First-principles data

Calculations on Cu4Hg8PdGa3S16 in I-4 with r2SCAN meta-GGA yield a magnetization M of 0.0 μ_B/atom.
With r2SCAN meta-GGA, we obtain for Ti5Nb5Ge6 in Amm2 a magnetization M of 0.0 μ_B/atom.
With r2SCAN meta-GGA, we obtain for TiPt6Ga in P4/mmm a magnetization M of 0.0 μ_B/atom.
With r²SCAN+rVV10, we obtain for CsCl-type SrTe in Pm-3m a magnetization M of 0.0 μ_B/atom.
Calculations on CoIn3 in P4_2/mnm with r²SCAN+rVV10 yield a magnetization M of 0.0 μ_B/atom.
Calculations on NbCd7Sn8Sb8As8 in P1 with r²SCAN+rVV10 yield a magnetization M of 0.0 μ_B/atom.
With r²SCAN+rVV10, we obtain for GeAsTe2 in P4/mmm a magnetization M of 0.0 μ_B/atom.
With r2SCAN meta-GGA, we obtain for Hf2CSb in P6_3/mmc a magnetization M of 0.0 μ_B/atom.
Calculations on PtSnO4 in P2/m with r2SCAN meta-GGA yield a magnetization M of 0.0 μ_B/atom.
Calculations on CdAsP in Pna21 with r²SCAN+rVV10 yield a magnetization M of 0.0 μ_B/atom.
With r²SCAN+rVV10, we obtain for K2Ca(SeO3)2 in R-3m a magnetization M of 0.0 μ_B/atom.
Calculations on InCr(BO3)2 in R-3 with r²SCAN+U+rVV10 (remark: the magnetic order is undecided) yield a magnetization M of 0.3 μ_B/atom.
With r²SCAN+rVV10, we obtain for Sb3AsS6 in Pmc2_1 a magnetization M of 0.0 μ_B/atom.
With r2SCAN meta-GGA, we obtain for LaAgAl2 in Cmcm a magnetization M of 0.0 μ_B/atom.
With HSEsol, we obtain for LaSc7In8Se16 in C2/m a magnetization M of 0.0 μ_B/atom.
Calculations on ordered HgTe0.2S0.8 in I-4m2 with r²SCAN+rVV10 yield a magnetization M of 0.0 μ_B/atom.
Calculations on Y4GaSe3 in Pm-3m with r²SCAN+rVV10 yield a magnetization M of 0.0 μ_B/atom.
With HSE06 hybrid DFT, we obtain for tetragonal zirconium oxysulfide a magnetization M of 0.0 μ_B/atom.
Calculations on distorted infinite-layer CaFeO2 with r²SCAN+U+rVV10 yield a magnetization M of 0.0 μ_B/atom.
With r2SCAN meta-GGA, we obtain for Y5ZrN6 in C2/m a magnetization M of 0.0 μ_B/atom.
Calculations on Sn2Te2Se in R-3m with DFT-LDA yield a magnetization M of 0.0 μ_B/atom.
Calculations on CaZn5 in P6/mmm with r²SCAN+rVV10 yield a magnetization M of 0.0 μ_B/atom.
Calculations on Zr2Ir3In2 in R-3m with r2SCAN meta-GGA yield a magnetization M of 0.0 μ_B/atom.
With r²SCANh, we obtain for LaTiSbO6 in P312 a magnetization M of 0.0 μ_B/atom.
With r²SCAN+rVV10, we obtain for Cd2Sn2As3P in C2 a magnetization M of 0.0 μ_B/atom.
Calculations on Mg8Mn3O11 in R-3m with r²SCAN+U yield a magnetization M of 0.0 μ_B/atom.
With HSE06 hybrid DFT, we obtain for MgZnO2 in P3m1 a magnetization M of 0.0 μ_B/atom.
With r²SCAN+rVV10, we obtain for FeIn31Sn16Se16 in P2 a magnetization M of 0.0 μ_B/atom.
With r2SCAN meta-GGA, we obtain for silver lead pyrophosphate (Ag2PbP2O7) in P-1 a magnetization M of 0.0 μ_B/atom.
Calculations on Au12ZnIn3 in Pmm2 with r2SCAN meta-GGA yield a magnetization M of 0.0 μ_B/atom.
With HSE06 hybrid DFT, we obtain for potassium digermanate (K2Ge2O5) in C2/c a magnetization M of 0.0 μ_B/atom.
Calculations on perovskite CaCrO3 with r2SCAN meta-GGA yield a magnetization M of 0.0 μ_B/atom.